First-principles data

compound, space group, case, method, remark, result
tetragonal tungsten silicide W5Si3, No. 140, dilute Ni impurity, r2SCAN, it replaces Si; with a chemical potential of -0.47 eV for the replaced atom, heat of solution from its element -0.91 eV
trigonal LaSiBO5, No. 144, "N replacing O (NO), site 3a at 0.33 0.14 0.31", DD-RSH-CAM, -, transition level above valence band (+1/0) 1.80 eV; transition level below conduction band (+1/0) 7.38 eV; transition level above valence band (0/-1) 3.40 eV; transition level below conduction band (0/-1) 5.77 eV
monoclinic ZrO2, -, vacancy on the Zr sublattice (VZr), PBE0, v_Zr can rearrange into a lower defect, metastable transition level above valence band (-2/-3) 2.65 eV; metastable transition level above valence band (-3/-4) 2.12 eV
NaCa2Si3O8(OH), P-1, "Ca on Na's site, in the growth that favours it most", r2SCAN with HSE06 band edges, -, formation energy with Fermi level at valence band top (charge +1) -2.50 eV